Simulation summary

HSE run on hexagonal lanthanum(III) oxide, C_La center, spin state with total moment 0 μB for defect charge +1 and 1 μB for defect charge 0 (remark: one charge is never the lowest (negative U)) finished: transition level above valence band (+1/0) = 4.73 eV, transition level below conduction band (+1/0) = 0.51 eV
HSE run on quartz (silicon dioxide) [P3221], nearest-neighbor F_O–Hf_Si pair, spin magnetic moments of 1 and 0 μB in charge states 0 and -1, respectively, metastable in charge state -1 (remark: it has rearranged away from the named sites; one charge is never the lowest (negative U)) finished: transition level above valence band (0/-1) = 4.63 eV, transition level below conduction band (0/-1) = 3.20 eV
DD-r2SCAN run on wurtzite AlN [P63mc], Ge on Al's site next to Li on Al's site, in its lowest form at each charge (remark: not checked against measurements) finished: transition level above valence band (0/-1) = 1.90 eV, pressure coefficient of the transition level's height above the valence band (0/-1) = -2 meV/GPa, pressure coefficient of the transition level's depth below the conduction band (0/-1) = 46 meV/GPa
DD-PBE0 on r2SCAN geometries run on Ti interstitial in a-LaAlO3, averaged over the lowest-energy site in each cell (remark: not checked against measurements; a learned potential made the glass; charge or spin leaves the guest in some cells) finished: transition level above valence band (+2/+1) = 4.91 eV, transition level above valence band (+1/0) = 5.57 eV
HISS run on bixbyite indium sesquioxide [Ia-3], nearest-neighbor Zn_In–V_In pair, 6-fold O-coordinated In site (mean distance 2.18 Å) and 6-fold O-coordinated In site (mean distance 2.19 Å), total magnetic moment 0 μB for q = -2 and 1 μB for q = -3, metastable configuration for q = -2 (remark: one charge is never the lowest (negative U); the pair isn't bound at some charges; this method missed its lab check) finished: transition level above valence band (-2/-3) = 2.88 eV, transition level below conduction band (-2/-3) = 0.66 eV
HSE run on monoclinic zirconium oxide, nearest-neighbor Al_Zr–Al_Zr pair, global-minimum configuration found for each charge state (remark: its two charges lie on unlike sites or axes; not checked against measurements) finished: transition level above valence band (0/-2) = 1.85 eV, pressure coefficient of the transition level's height above the valence band (0/-2) = 6 meV/GPa, pressure coefficient of the transition level's depth below the conduction band (0/-2) = -9 meV/GPa
HSE run on zinc-blende ZnS [F-43m], Ge_Zn center, spin state with total moment 1 μB for defect charge +1 and 0 μB for defect charge 0 finished: transition level above valence band (+1/0) = 1.69 eV, transition level below conduction band (+1/0) = 1.69 eV
dielectric-dependent range-separated hybrid r2SCAN run on As on W's site in free-standing monolayer 2H-WS2 (remark: such values missed their lab check) finished: transition level above valence band (+1/0) = 0.48 eV, transition level below conduction band (+1/0) = 2.45 eV, transition level relative to the vacuum level (+1/0) = -5.95 eV, transition level above valence band (0/-1) = 1.55 eV, transition level below conduction band (0/-1) = 1.38 eV, transition level relative to the vacuum level (0/-1) = -4.88 eV
HISS run on β-gallia, nearest-neighbor C_O–V_O pair, 3-fold Ga-coordinated O site (mean distance 1.91 Å) and 4-fold Ga-coordinated O site (mean distance 2.01 Å), total magnetic moment 1 μB for q = -1 and 0 μB for q = -2, metastable configuration for q = -2 (remark: one charge is never the lowest (negative U); this method missed its lab check) finished: transition level above valence band (-1/-2) = 4.68 eV, transition level below conduction band (-1/-2) = 0.71 eV
HISS run on hafnium orthosilicate [I41/amd], N_O center, spin magnetic moments of 1 and 0 μB in charge states +2 and +1, respectively, metastable in charge state +1 (remark: one charge is never the lowest (negative U); the same atoms are lower as another defect; this method missed its lab check) finished: transition level above valence band (+2/+1) = 2.09 eV, transition level below conduction band (+2/+1) = 6.12 eV
r²SCAN run on ordered Hf0.5Zr0.5O2 [Pc], nearest-neighbor V_O–V_Zr pair, 1Hf+2Zr-coordinated O site (mean 2.11 Å), net spin polarization 0 μB in the -2 charge state and 1 μB in the -3 charge state (remark: this method missed its lab check) finished: transition level above valence band (-2/-3) = 4.17 eV, transition level below conduction band (-2/-3) = 0.30 eV
HSE run on baddeleyite-type hafnium dioxide, nearest-neighbor Sn_Hf–Y_Hf pair, global-minimum configuration found for each charge state (remark: not checked against measurements) finished: transition level above valence band (+1/0) = 0.28 eV, pressure coefficient of the transition level's height above the valence band (+1/0) = -6 meV/GPa, pressure coefficient of the transition level's depth below the conduction band (+1/0) = 7 meV/GPa
r²SCAN run on ZrSiO4 [I41/amd], N on O's site next to P on Si's site, in its lowest form at each charge (remark: not checked against measurements) finished: transition level above valence band (0/-2) = 5.20 eV, pressure coefficient of the transition level's height above the valence band (0/-2) = 28 meV/GPa, pressure coefficient of the transition level's depth below the conduction band (0/-2) = 0 meV/GPa
DD-r2SCAN run on wurtzite GaN [P63mc], Fe on Ga's site next to Si on Ga's site, in its lowest form at each charge (remark: not checked against measurements) finished: transition level above valence band (+1/0) = 2.54 eV, pressure coefficient of the transition level's height above the valence band (+1/0) = 8 meV/GPa, pressure coefficient of the transition level's depth below the conduction band (+1/0) = 29 meV/GPa
r2SCAN with HSE06 band edges run on tetragonal perovskite barium titanium oxide, Ar_i center (remark: the perfect host is probably unstable at 0 K; a lower state may be missing; the carriers may be the host's own; the host's gap is unsure; the carriers probably lie mostly on the host's atoms; the guest may have taken a host atom's site) finished: transition level above valence band (+2/0) = 2.24 eV, transition level below conduction band (+2/0) = 1.07 eV
r2SCAN+rVV10 run on freestanding 1T-HfS2 monolayer with one Cr adatom (remark: depends on the cell's size; such values missed their lab check) finished: transition level above valence band (-1/-2) = 2.11 eV, transition level below conduction band (-1/-2) = -0.48 eV, transition level relative to the vacuum level (-1/-2) = -4.60 eV